Calculated properties

amorphous In-Ga-Zn oxide (In:Ga:Zn = 1:3:2), O atom (bonded to 2 Ga and 1 Zn at 1.84 to 2.00 Å), defect-free, quenched sample 4; r2SCAN with semicore states (remark: such values missed their lab check; a learned potential made the glass); C_Q(¹⁷O) 5.87 MHz
amorphous InGaZnO_x (In/Ga/Zn molar ratio 2/1/2), O atom (bonded to 3 In and 1 Ga; 2.84 Å from the defect) at an O vacancy holding two H (charge 0; as two H on metals; the missing O was bonded to 2 In, 1 Ga and 1 Zn; nearest metals Zn at 1.9 Å, In at 2.2 Å, Ga at 2.3 Å, In at 2.6 Å and Zn at 3.1 Å); HSE06 on r2SCAN geometries (remark: such values missed their lab check; a learned potential made the glass; includes a lasting rearrangement of the glass); C_Q(¹⁷O) 1.40 MHz
amorphous In-Ga oxide (In:Ga = 1:1), O atom (bonded to 1 In and 2 Ga; to 2 In and 2 Ga without the defect; 2.27 Å from the defect) at an O vacancy (charge +2; the missing O was bonded to 1 In and 2 Ga; nearest metals Ga at 1.8 Å, In at 2.3 Å, Ga at 2.7 Å, Ga at 2.8 Å and In at 3.2 Å); HSE06 on r2SCAN geometries (remark: such values missed their lab check; a learned potential made the glass; includes a lasting rearrangement of the glass); C_Q(¹⁷O) -3.69 MHz
amorphous InGaZnO4 cooled from the melt at 3 K/ps, O atom (bonded to 1 In, 2 Ga and 1 Zn at 1.89 to 2.23 Å), melt-quench model no. 3, without defects; r2SCAN with semicore states (remark: such values missed their lab check; a learned potential made the glass); C_Q(¹⁷O) -2.89 MHz
amorphous InGaZnO_x (In/Ga/Zn molar ratio 1/1/4), O atom (bonded to 1 Ga and 2 Zn; 2.91 Å from the defect) at an O vacancy holding two H (charge +2; as one H on metal and a hydroxyl; the missing O was bonded to 2 Ga and 1 Zn; nearest metals Ga at 1.8 Å, Zn at 1.9 Å, Ga at 2.0 Å, Ga at 3.2 Å and Ga at 3.4 Å); HSE06 on r2SCAN geometries (remark: such values missed their lab check; a learned potential made the glass; the sign means little, as η is near 1); C_Q(¹⁷O) -4.47 MHz
amorphous In-Ga-Zn oxide (In:Ga:Zn = 5:1:3), O atom (bonded to 1 In, 1 Ga and 2 Zn; 3.70 Å from the defect) at an O vacancy (charge 0; the missing O was bonded to 2 In and 2 Zn; nearest metals Zn at 1.7 Å, Zn at 1.8 Å, In at 2.4 Å, In at 2.7 Å and Zn at 2.7 Å); HSE06 on r2SCAN geometries (remark: such values missed their lab check; a learned potential made the glass); C_Q(¹⁷O) -1.59 MHz
amorphous In-Ga-Zn oxide (In:Ga:Zn = 1:1:2), O atom (bonded to 3 In; 3.09 Å from the defect) at an O vacancy holding one H (charge +1; as H on metal; the missing O was bonded to 1 In, 1 Ga and 2 Zn; nearest metals Zn at 1.9 Å, Zn at 1.9 Å, In at 2.3 Å, Ga at 2.9 Å and Ga at 3.6 Å); LAK on r2SCAN geometries (remark: such values missed their lab check; a learned potential made the glass); C_Q(¹⁷O) 2.63 MHz
amorphous In-Ga-Zn oxide (In:Ga:Zn = 1:3:6), O atom (bonded to 1 Ga and 2 Zn; 2.81 Å from the defect) at an O vacancy holding one H (charge +1; as H on metal; the missing O was bonded to 2 Ga and 2 Zn; nearest metals Ga at 1.9 Å, Zn at 2.1 Å, Zn at 2.5 Å, Ga at 3.0 Å and Zn at 3.1 Å); HSE06 on r2SCAN geometries (remark: such values missed their lab check; a learned potential made the glass); C_Q(¹⁷O) 5.16 MHz
amorphous In-Zn oxide (In:Zn = 1:3), O atom (bonded to 4 Zn at 1.92 to 2.02 Å), defect-free, quenched sample 1; LAK on r2SCAN geometries (remark: such values missed their lab check; a learned potential made the glass); C_Q(¹⁷O) 1.89 MHz
amorphous InGaZnO_x (In/Ga/Zn molar ratio 2/1/1), O atom (bonded to 1 In, 1 Ga and 2 Zn; 3.95 Å from the defect) at interstitial H (charge +1; as a hydroxyl; nearest metals Zn at 2.6 Å, In at 2.6 Å, In at 2.6 Å, Zn at 3.0 Å and Ga at 3.0 Å); r2SCAN meta-GGA (remark: such values missed their lab check; a learned potential made the glass); C_Q(¹⁷O) -1.78 MHz; electric-field-gradient (EFG) asymmetry η 0.53
amorphous In-Ga-Zn oxide (In:Ga:Zn = 4:2:3), O atom (bonded to 1 In, 1 Ga and 2 Zn; 3.05 Å from the defect) at interstitial H (charge -1; as a hydroxyl; nearest metals Zn at 2.4 Å, Zn at 2.6 Å, Ga at 2.7 Å, In at 2.8 Å and In at 2.8 Å); LAK on r2SCAN geometries (remark: such values missed their lab check; a learned potential made the glass; metals trap two of the electrons, and in HSE06 such forms are almost never as stable as charge +1); C_Q(¹⁷O) 1.39 MHz
non-crystalline Ga2O3, O atom (bonded to 3 Ga; 2.41 Å from the defect) at an O vacancy holding two H (charge +2; as one H on metal and a hydroxyl; the missing O was bonded to 3 Ga; nearest metals Ga at 1.8 Å, Ga at 1.8 Å, Ga at 2.6 Å, Ga at 3.1 Å and Ga at 3.5 Å); r2SCAN meta-GGA (remark: such values missed their lab check; a learned potential made the glass); C_Q(¹⁷O) 5.53 MHz; electric-field-gradient (EFG) asymmetry η 0.34
amorphous indium zinc oxide with an atomic In:Zn ratio of 1:1, O atom (bonded to 2 In and 1 Zn; to 3 In and 1 Zn without the defect; 3.91 Å from the defect) at an O vacancy (charge +2; the missing O was bonded to 3 In and 1 Zn; nearest metals In at 2.1 Å, Zn at 2.5 Å, In at 2.6 Å, In at 2.6 Å and In at 3.5 Å); LAK on r2SCAN geometries (remark: such values missed their lab check; a learned potential made the glass; includes a lasting rearrangement of the glass); C_Q(¹⁷O) 2.97 MHz
amorphous gallium zinc oxide with an atomic Ga:Zn ratio of 5:1, O atom (bonded to 3 Ga; 3.82 Å from the defect) at interstitial H (charge -1; as H on metal; nearest metals Ga at 1.5 Å, Ga at 1.8 Å, Ga at 3.0 Å, Ga at 3.1 Å and Ga at 3.2 Å); HSE06 on r2SCAN geometries (remark: such values missed their lab check; a learned potential made the glass; usually not the lowest form at this charge); C_Q(¹⁷O) 4.58 MHz
amorphous InGaZnO_x (In/Ga/Zn molar ratio 3/1/2), O atom (bonded to 2 In and 2 Zn at 1.93 to 2.29 Å), melt-quench model no. 3, without defects; HSE06 on r2SCAN geometries (remark: such values missed their lab check; a learned potential made the glass); C_Q(¹⁷O) -1.88 MHz
amorphous In-Ga-Zn oxide (In:Ga:Zn = 1:2:1), O atom (bonded to 4 In; 3.27 Å from the defect) at an O vacancy (charge 0; the missing O was bonded to 1 In, 2 Ga and 1 Zn; nearest metals Ga at 1.6 Å, In at 1.7 Å, Ga at 2.5 Å, Zn at 2.6 Å and In at 3.8 Å); HSE06 on r2SCAN geometries (remark: such values missed their lab check; a learned potential made the glass); C_Q(¹⁷O) -1.87 MHz
amorphous InGaZnO_x (In/Ga/Zn molar ratio 2/2/1), O atom (bonded to 3 In and 1 Ga; 2.48 Å from the defect) at interstitial H (charge -1; as H on metal; nearest metals In at 1.8 Å, In at 2.0 Å, Ga at 2.8 Å, In at 3.1 Å and Zn at 3.2 Å); r2SCAN meta-GGA (remark: such values missed their lab check; a learned potential made the glass; usually not the lowest form at this charge); C_Q(¹⁷O) -2.82 MHz; electric-field-gradient (EFG) asymmetry η 0.43
amorphous InGaZnO_x (In/Ga/Zn molar ratio 4/1/1), O atom (bonded to 2 In and 2 Zn at 1.97 to 2.14 Å), melt-quench model no. 3, without defects; LAK on r2SCAN geometries (remark: such values missed their lab check; a learned potential made the glass); C_Q(¹⁷O) -1.26 MHz
amorphous InGaZnO_x (In/Ga/Zn molar ratio 3/1/1), O atom (bonded to 3 In; 3.81 Å from the defect) at an O vacancy (charge +2; the missing O was bonded to 4 In; nearest metals In at 2.3 Å, In at 2.4 Å, In at 2.5 Å, In at 2.6 Å and In at 3.6 Å); LAK on r2SCAN geometries (remark: such values missed their lab check; a learned potential made the glass); C_Q(¹⁷O) -4.14 MHz
amorphous InGaZnO_x (In/Ga/Zn molar ratio 1/4/1), O atom (bonded to 2 In and 1 Ga; 2.98 Å from the defect) at interstitial H (charge -1; as H on metal; nearest metals Ga at 1.6 Å, Ga at 2.9 Å, Ga at 3.1 Å, In at 3.2 Å and In at 3.2 Å); r2SCAN meta-GGA (remark: such values missed their lab check; a learned potential made the glass; usually not the lowest form at this charge; includes a lasting rearrangement of the glass); C_Q(¹⁷O) -4.15 MHz; electric-field-gradient (EFG) asymmetry η 0.86